At the DFT (PBEsol) level, single-layer α-In₂Se₃-structured In₂SSe₂ with atomic planes Se/In/S/In/Se from the bottom up (with sixfold metals and the middle anion centred (AbCaB), on the polar form's lattice) (remark: not checked against measurements) shows an E − E_polar of 164.58 meV per 5-atom cell. According to r²SCAN on HSE06 geometries, a complex of interstitial H and a substitutional La impurity at the Hf site in zircon-type hafnium orthosilicate (charge +2, spin 1, about C1 symmetry, nucleus: O with 1 Si at 1.65 Å and 1 Hf at 2.09 Å, with the most spin) (remark: the defect's images may have set the spin's place; in a test radical the isotropic part was over 25% off the all-electron value) has an isotropic hyperfine parameter a for ¹⁷O of -40.4 MHz and a ¹⁷O anisotropic HFCC A_aniso (A∥ = A_iso + 2A_aniso) of -40.8 MHz. According to PBEsol on r²SCAN+rVV10 geometries, perovskite SrHfO3 with 1 W for Hf and 1 Sr vacancy in 8 formula units (lowest arrangement found, stress-free, space group P1, pseudocubic axes a ≤ b ≤ c) (remark: not checked against measurements) has an average BEC of W along a of 8.15 e, a mean W BEC along b of 7.97 e, a mean W Born charge Z* parallel to the c axis of 7.91 e, an average BEC of O along a of -2.78 e, a mean O BEC along b of -2.77 e and a mean O Born charge Z* parallel to the c axis of -2.81 e. At the ωB97M-V/C-PCM//B3LYP-D4 level, the aqueous cleavage of the Zn-Te bond of Zn(OH)(H2O)2-TeH (a cluster model of ZnTe) by acid hydrolysis with H3O⁺ (3 further explicit waters, etchant at 1 mol/L, hydrolysis) (remark: this method missed its lab check; the metal has fewer neighbors than in many solids, so may react far more easily than its film; the metal may hold too few waters; ωB97M-V's barriers on metals are below measured ones) shows an activation free energy at 25 °C (largest rise from the reactants or any earlier minimum) of 44.4 kJ/mol and a log10 of the per-bond transition state theory rate in s⁻¹ at 25 °C in 1 M etchant of 5.0. At the r2SCAN meta-GGA level, Co on Ga's site in zinc-blende GaSb (space group F-43m) (charge -1, 3 unpaired electrons) shows an on-site spring constant k_min of cobalt in the most compliant direction of 8.3 eV/Å², an on-site IFC of Co (intermediate axis) of 8.5 eV/Å² and an on-site force constant of Co along the stiffest direction of 8.5 eV/Å². At the r²SCAN+rVV10 level, an NbOI2-type monolayer of HfOF2 (relaxed from a polar start) (remark: not checked against measurements; it has no polar well; another form is lower than the polar one) shows a thickness between the outermost atomic planes of 2.56 Å. At the DLPNO-CCSD(T)/CBS//B3LYP-D4 plus ωB97M-V/SMD solvation level, the wet chemical oxidation of the Si-Si bond of SiH₂(SiH₃)-SiH₃ (Si cluster model) with aqueous H₂O₂ (with 1 more explicit water and 1 M etchant, oxidation over multiple steps) (remark: this method missed its lab check) shows an activation free energy at 25 °C (largest rise from the reactants or any earlier minimum) of 149.1 kJ/mol and a log10 of the per-bond transition state theory rate in s⁻¹ at 25 °C in 1 M etchant of -13.3. According to PBEsol ΔSCF on r²SCAN+rVV10 geometries, an O atom (in C4H11O3Si; bonded to C and Si) of the adsorbed product of the step O-Si(OEt)3* + H2O → O-Si(OH)(OEt)2* + EtOH (earlier: Si(OEt)4 binds at O-H and loses OEt as EtOH) on non-crystalline InGaZnO₄ carrying 6.9 OH per nm² of surface (adsorption density 0.86 nm⁻²) (remark: not checked against measurements; one small patch, and a learned potential made the glass; the surface is metastable, as it has a lower form; the product may have lower forms) has an O 1s core-level shift relative to O bonded to C and Si in gas-phase TEOS of -1.19 eV. According to r²SCAN+rVV10, Mg3 cluster adsorbed on clean AlN(101̄0) (lowest-energy 3D or upright configuration) has a r_min(Mg-Mg) within the cluster of 2.93 Å, a closest contact with a surface N atom of 1.99 Å, a net Hirshfeld spin moment of the cluster of 0.2 Bohr magnetons and a cluster adhesion energy referenced to the unrelaxed gas-phase cluster in its supported shape (positive means bound) of 4.42 eV. At the HSE06 on r²SCAN geometries level, an In atom (bonded to 5 O at 2.12 to 2.18 Å) in amorphous InGaZnO_x (In/Ga/Zn molar ratio 10/1/1) (pristine structure from quench run 6) (remark: such values missed their lab check, which had only other elements; a learned potential made the glass) shows a QCC C_Q for In-115 of 314 MHz. At the DFT (PBEsol) level, a single Ir adatom on Pd(111) shows a shortest adatom–Pd bond length at the global-minimum site of 2.43 Å, an adatom height at the lowest-energy site, relative to the outermost atom of the clean surface of 1.74 Å, a Bader charge at the most stable site of 0.01 e, an absolute Hirshfeld spin moment of the adatom at its most stable site of 1.38 Bohr magnetons and an E(hcp) − E(fcc) of 0.031 eV. At the LAK on r²SCAN geometries level, a Ga atom (neighbours O at 1.85, 1.87 and 1.88 Å; H at 1.64 Å; nearest metal Zn at 2.96 Å; 1.64 Å from the defect) at an O vacancy holding one H (charge +1; as H on metal; the missing O was bonded to 1 Ga and 3 Zn; nearest metals Ga at 1.8 Å, Zn at 2.0 Å, Zn at 2.3 Å, Zn at 3.1 Å and Ga at 3.4 Å) in amorphous Ga-Zn oxide (Ga:Zn = 1:2) (remark: such values missed their lab check; a learned potential made the glass; includes a lasting rearrangement of the glass; the sign means little, as η is near 1) shows a C_Q(⁷¹Ga) of -9.6 MHz and a ηQ of 0.97. At the r2SCAN meta-GGA level, a complex of a substitutional Mg impurity at the Si site and a substitutional Cl impurity at the C site in 4H-silicon carbide (4H polytype, charge -1, on the C site with 4 Si at 1.88 to 1.90 Å and the Si site with 4 C at 1.88 to 1.89 Å, atom: Si with 3 C at 1.85 Å and 3 Si at 2.46 to 2.48 Å, 2.6 Å from the defect) shows a Si Bader charge q (ground state) of 1.89 e and a shift in the QTAIM atomic charge of Si from its value in the defect-free crystal of -0.85 e. At the r²SCAN with HSE06 band edges level, a substitutional Pt impurity at the Al site in AlGa₇As₈ (space group F4̄3m) (ordered phase of the alloy) (remark: spin-orbit coupling matters here, and is left out; less sure for a partly filled d or f shell; a charge may not be stable) shows a double acceptor level (2−/1−) above Ev of 1.30 eV and a double acceptor level (2−/1−) below Ec of 0.18 eV. According to ωB97X-D3(BJ), the reactant complex of the gas-phase protolysis Ta(CH3O)(CH3)2Cl2 + CH3OH → Ta(CH3O)2(CH3)Cl2 + CH4 (singlet) has a scissile Ta–C bond distance of 2.21 Å, a Mayer bond order of the Ta–C bond broken in the reaction of 0.97, a scissile H–O bond distance of 0.97 Å, a Mayer bond order of the H–O bond broken in the reaction of 0.93, a separation of the tantalum and oxygen atoms between which the reaction forms a bond of 2.30 Å and a Mayer bond order of the Ta–O bond formed in the reaction of 0.36. At the r2SCAN meta-GGA level, one impact of a neutral 25 eV Ar atom on Cl-dosed clean W(110), 7.1 Cl atoms/nm² (straight down the normal, aimed 1.48 Å off the Cl atom sitting 1.9 Å above the top and 0.57 Å off the W atom at the top, slab at 0 K, at the point of strongest force on the projectile) (remark: not checked against measurements; one trajectory, not a mean) shows a potential energy referenced to the undisturbed surface and a distant projectile of 12.19 eV. At the r2SCAN meta-GGA level, InGaZnO4 (R3m) with S on 1.56% of the O sites (7.7×10²⁰ cm⁻³) (crystal with Ga and Zn in separate layers, periodic array of neutral dopants, site beside 1 Ga and 3 Zn, at the undoped r2SCAN lattice, site symmetry 3m, no spin-orbit coupling) (remark: not checked against measurements; another form is close in energy, and other methods may prefer it) shows an EV(doped) − EV(undoped) with the host cores aligned of 0.205 eV, an unfolded spectral weight of the valence band maximum of 50 %, a S character of the VBM of 21 %, a host-core-aligned shift of the conduction band minimum (CBM) with doping of 0.052 eV, a spectral weight retained by the conduction band edge of 99 % and a sulfur character of the conduction band edge of 0.7 %. At the BEEF-vdW on rev-vdW-DF2 geometries level, an ordered monolayer of the thiol C6H6S (R-SH → RS* + ½ H2, R = phenyl) on bare Mo(110) (remark: not checked against measurements; a small difference, which magnifies errors; at one density or more, a ring has leant over, and binds through its carbons) shows a differential reaction energy per molecule from 3.58 to 4.09 molecules/nm² (negative = favorable) of -0.6 eV and a differential reaction energy per molecule from 4.09 to 4.77 molecules/nm² (negative = favorable) of -3.8 eV. At the HSE06 hybrid DFT level, a complex of a substitutional Ta impurity at the Sn site and a substitutional Ga impurity at the Sn site in rutile stannic oxide (charge +1, spin 1/2, about Cs symmetry, nucleus: Sn with 6 O at 2.05 to 2.09 Å, 4.73 Å from the atom with the most spin, mean of 2 alike) (remark: the isotropic part lacks core polarization) shows an a_iso(¹¹⁹Sn) of 19.6 MHz and a ¹¹⁹Sn dipolar hyperfine coupling T (A∥ = a_iso + 2T) of -1.07 MHz. At the ωB97X-D3(BJ) level, the reactant-side complex (gas-phase ligand exchange, RhCl₃ + SiH₃N(CH₃)₂ → Rh(N(CH₃)₂)Cl₂ + SiH₃Cl) (multiplicity: singlet) shows a scissile Rh–Cl bond distance of 2.31 Å, a Mayer bond order of the Rh–Cl bond broken in the reaction of 0.91, a scissile Si–N bond distance of 1.78 Å, a Mayer bond order of the Si–N bond broken in the reaction of 0.87, a separation of the rhodium and nitrogen atoms between which the reaction forms a bond of 2.02 Å and a Mayer bond order of the Rh–N bond formed in the reaction of 0.70. At the rev-vdW-DF2 level, CH₃NCH₂ adsorbed on Al-terminated Al₃Ti(110) precovered with 11.4 C per nm² (slab area 1.4 × 10⁻¹⁴ cm² per cell) (remark: this method missed its lab check on clean surfaces; the surface itself rearranges; may include a further rebuilding of the surface) shows an adsorption energy ΔE_ads (exothermic negative) of -2.39 eV and an adsorption energy relative to that on the clean surface (positive = destabilized) of -1.03 eV. At the PBEsol on HSE06 geometries level, a complex of a substitutional C impurity at the O site and a substitutional Al impurity at the Hf site in HZO (space group Pc) (polar orthorhombic phase, Hf and Zr in alternate (001) planes, charge 0, spin 1/2, on the O site with 2 Hf and 1 Zr at a mean 2.11 Å, about C1 symmetry, nucleus: C with 1 O at 1.47 Å, 1 Al at 1.93 Å and 1 Zr at 2.31 Å, part of the defect and with the most spin) shows an isotropic ¹³C hyperfine coupling constant of 64.8 MHz, a dipolar part of the ¹³C hyperfine interaction, (A∥ − A_iso)/2 of 61.5 MHz and a Voronoi spin population of the atom of 0.693 electrons. At the HISS level, an Al vacancy near the interface of SiO₂ on the polar faces of Al₀.₂₅Ga₀.₇₅N (1.4 Å into the Al0.25Ga0.75N from interface 2, the N face, (000-1), of Al0.25Ga0.75N against SiO2, at a site bonded to 4 N, Fermi level at the VBM of Al0.25Ga0.75N, against fcc Al) (remark: one site in one model; the defect moves or rebonds away from this site; includes a wider rearrangement of the stack; a hybrid's energy for a metal is a doubtful reference; not checked against measurements) shows an E^f (q = +4) of 4.11 eV, an E^f (q = +3) of 4.14 eV, an E^f (q = +1) of 7.12 eV and an E^f (q = 0) of 9.25 eV. At the r²SCAN+rVV10 level, ferroelectric orthorhombic (Pca2_1) Hf₀.₅Zr₀.₅O₂(111) sandwiched between short-circuited Pt(111) electrodes (6 cation planes thick, ordered alloy, fcc Pt strained to fit the film, abrupt single-domain model, polarization counted from cubic fluorite, polarized from bottom to top, with one O vacancy just under cation plane 2 from the bottom (by its place in the cubic fluorite), on a site that is fourfold in the bulk, one per 45 Å², neutral cell, planes counted from the interface that the polarization points away from) (remark: not checked against measurements; an electrode reconstructed) shows an out-of-plane polar displacement of cations relative to anions in cation layer 1 of -0.26 Å, an out-of-plane polar displacement of cations relative to anions in cation layer 2 of 0.02 Å, an out-of-plane polar displacement of cations relative to anions in cation layer 3 of 0.10 Å, an out-of-plane polar displacement of cations relative to anions in cation layer 4 of 0.14 Å, an out-of-plane polar displacement of cations relative to anions in cation layer 5 of 0.15 Å and an out-of-plane polar displacement of cations relative to anions in cation layer 6 of 0.21 Å. At the DFT-LDA level, polar orthorhombic (Pca21) ZrO2 with Sn on 6.25% of the cation sites ((111) film at +2% biaxial strain, one quasi-random Zr30Sn2O64 cell, single domain, axis 1 the long one and 3 along the polarization as counted from fluorite) (remark: not checked against measurements) shows an elastic stiffness constant C44 of 80 GPa, an elastic stiffness constant C55 of 66 GPa and an elastic stiffness constant C66 of 109 GPa. At the r2SCAN meta-GGA level, an H atom (neighbours Ga at 1.59 Å (which has 3 O), Zn at 1.76 Å (3 O); nearest O at 2.61 and 2.67 Å) at an O vacancy with one H 3.3 Å away (charge 0; as H on metal; the missing O was bonded to 1 In, 1 Ga and 1 Zn; the metals nearest to the vacant site are In at 1.7 Å, Zn at 2.1 Å, In at 2.2 Å, Ga at 3.4 Å and In at 3.5 Å) in amorphous InGaZnO_x (In/Ga/Zn molar ratio 2/1/2) (remark: not checked against measurements; a learned potential made the glass; this form is never the stable one in HSE06) shows an A_iso(¹H) of 2.1 MHz, a ¹H hyperfine interaction along the principal axis of weakest coupling of 1.0 MHz, a principal ¹H hyperfine coupling constant of intermediate magnitude of 1.3 MHz and a ¹H HFCC (largest-magnitude principal component) of 4.1 MHz. According to HSE06 hybrid DFT, a complex of interstitial H and a N-on-O antisite in disilicon dinitride oxide (space group Cmc2₁) (lowest formation energy configuration for each q) (remark: not checked against measurements) has a V_rel (q = +1, EF = VBM) of -0.6 Å3 and a relaxation volume (charge state +1, electron reservoir at the CBM) of 8.6 Å3. According to HSE06 hybrid DFT, N_O near the SiO₂/GaN polar-face interfaces (5.8 Å into amorphous SiO₂ from interface 1 (Ga face, (0001), of GaN), site bonded to 2 Si) (remark: one site in one model; shallow levels aren't counted) has an energetically favoured charge state with EF at the top of the GaN valence band of 1 e and an equilibrium charge state with EF at the conduction band edge of GaN of -1 e. According to LAK ΔSCF on r²SCAN geometries, an O atom (neighbours Ga at 1.86 Å (which has 4 O), Ga at 1.91 Å (4 O), In at 2.11 Å (5 O); 3.36 Å from the defect) at an O vacancy holding one H (charge +1; as H on metal; the missing O was bonded to 1 In and 2 Ga; nearest metals Ga at 1.8 Å, In at 1.9 Å, Ga at 2.8 Å, Ga at 3.3 Å and Ga at 3.4 Å) in amorphous InGaZnO_x (In/Ga/Zn molar ratio 2/3/1) (remark: not checked against measurements; a learned potential made the glass; without the cell's charged background, about 0.2 eV higher per unit of positive charge) has a XPS chemical shift ΔEb of the O 1s level relative to its mean in the defect-free film of 0.27 eV. According to r²SCAN+rVV10, the reaction O-H* + Co(MeCp)2 → O-Co(MeCp)* + MeCpH (first ligand exchange) on alpha-cristobalite SiO₂ (101) surface, single silanol coverage 4.9 /nm² (slab model with a 1.63 nm² lateral cell) (remark: not checked against measurements) has an adsorption energy prior to reaction, negative for binding of -0.84 eV and an energy of the adsorbed products relative to the separated reactants, before desorption of 0.19 eV. According to PBEsol ΔSCF on r²SCAN+rVV10 geometries, a P atom (bonded to 3 O and C) of intact adsorbed BuPO3H2 on clean Cu(111) surface (adsorption density 0.67 nm⁻²) (remark: not checked against measurements) has a core-level P 2p3/2 binding-energy shift (relative to P bonded to 3 O and C in gaseous BuPO3H2, after adding the adsorbate-free surface's work function) of -0.58 eV. According to r²SCAN+rVV10, a Hf adatom on Au(111) (remark: this method missed its lab check on metal adatoms; the adatom is metastable, as it's lower once it enters or rearranges the surface) has an adatom adsorption energy E_ads (gas-phase atom as zero, negative if bound) of -5.037 eV.